First-principles data

## InRe3Te4Br2 in C2/m
HSE06 results
computed minimum vertical gap between the valence and conduction bands: 1.63 eV

## Ba2OI2 in Ibam, orthorhombic
HSE06 results
computed minimum vertical gap between the valence and conduction bands: 4.37 eV

## KAg3S2 in P-3m1, trigonal
HSE06 results
computed minimum vertical gap between the valence and conduction bands: 2.99 eV

## LiAlSi2O6 in C2/c
HSE06 results
computed minimum vertical gap between the valence and conduction bands: 7.65 eV